Calculated properties

B–N bond cleavage in B(OH)₂-NHSiH₃ (a cluster model of SiBN) by H₃PO₄ in aqueous solution, with 3 extra explicit water molecules and 1 M etchant, via an associative route / ωB97M-V/C-PCM//B3LYP-D4 (remark: this method missed its lab check) / Gibbs energy barrier at 25 °C (largest rise from the reactants or any minimum reached first): 53.8 kJ/mol / log10 of the Eyring rate per bond in s⁻¹ (25 °C, 1 mol/L of etchant): 3.4
aqueous Si-Si cleavage reaction between HF and the Si(SiH₃)(OH)F-SiH₃ cluster model of silicon, associative alternative to the lowest reaction path identified, at 1 M etchant with 3 more explicit waters / DLPNO-CCSD(T)/CBS//B3LYP-D4 plus ωB97M-V/SMD solvation (remark: this method missed its lab check) / Gibbs energy barrier at 25 °C (largest rise from the reactants or any minimum reached first): 87.1 kJ/mol
the aqueous cleavage of the Si-O bond of Si(OSiH3)3-OSiH3 (a cluster model of SiO2) by water (helped by H3PO4), 3 further explicit waters, etchant at 1 mol/L, direct path with no adduct / r²SCAN-D4/SMD//B3LYP-D4 (remark: this method missed its lab check) / Gibbs energy barrier at 25 °C (largest rise from the reactants or any minimum reached first): 83.0 kJ/mol / log10 of the Eyring rate per bond in s⁻¹ (25 °C, 1 mol/L of etchant): -1.7
Si-N cleavage reaction in the SiN_x wet etch by aqueous H₂SO₄ (model cluster SiF₃-N(SiH₃)₂), associative reaction path, 1 M etchant as a preformed complex, 3 added explicit waters / ωB97M-V/SMD//B3LYP-D4 (remark: this method missed its lab check; ωB97M-V's Si-N barriers are far below those from measured etch rates) / Gibbs energy barrier at 25 °C (largest rise from the reactants or any minimum reached first): 51.4 kJ/mol / log10 of the Eyring rate per bond in s⁻¹ (25 °C, 1 mol/L of preassociated etchant): 3.8
HF₂⁻-mediated Hf–O bond scission in the HfO₂ model cluster Hf(OH)₃-OHf(OH)₃ in water, no further explicit waters, etchant at 1 mol/L, a path on which the metal first binds the new group / LC-ωPBE-D3(BJ)/SMD//B3LYP-D4 (remark: this method missed its lab check; the metal has fewer neighbors than in many solids, so may react far more easily than its film; the metal may hold too few waters; with so few waters the separated reactants lie too high, so the etchant seems too reactive; ωB97M-V's barriers on metals are below measured ones; forms with a further bridge, which can be much lower, were left out) / Gibbs energy barrier at 25 °C (largest rise from the reactants or any minimum reached first): 61.3 kJ/mol / log10 of the Eyring rate per bond in s⁻¹ (25 °C, 1 mol/L of etchant): 2.0
H₂SO₄-mediated Si–O bond hydrolysis in SiF₃–OSi(OH)₃ (SiO₂ cluster model) in water, associative reaction path, 1 M etchant as a preformed complex, 3 added explicit waters / ωB97M-V/SMD//B3LYP-D4 (remark: this method missed its lab check) / Gibbs energy barrier at 25 °C (largest rise from the reactants or any minimum reached first): 46.3 kJ/mol / log10 of the Eyring rate per bond in s⁻¹ (25 °C, 1 mol/L of preassociated etchant): 4.7
Si–F bond cleavage in SiF₃-F by H₃PO₄ in aqueous solution, associative alternative to the lowest reaction path identified, at 1 M etchant with 3 more explicit waters / r²SCAN-D4/SMD//B3LYP-D4 (remark: this method missed its lab check) / Gibbs energy barrier at 25 °C (largest rise from the reactants or any minimum reached first): 60.6 kJ/mol
the aqueous cleavage of the Ge-Si bond of Ge(SiH3)(OH)2-SiH3 (a cluster model of SiGe) by water (helped by HF), 3 further explicit waters, etchant at 1 mol/L, direct path with no adduct / PBE0-D3(BJ)/SMD//B3LYP-D4 (remark: this method missed its lab check; ωB97M-V's barriers for Ge and SiGe are far above those from measured etch rates) / Gibbs energy barrier at 25 °C (largest rise from the reactants or any minimum reached first): 154.5 kJ/mol / log10 of the Eyring rate per bond in s⁻¹ (25 °C, 1 mol/L of etchant): -14.3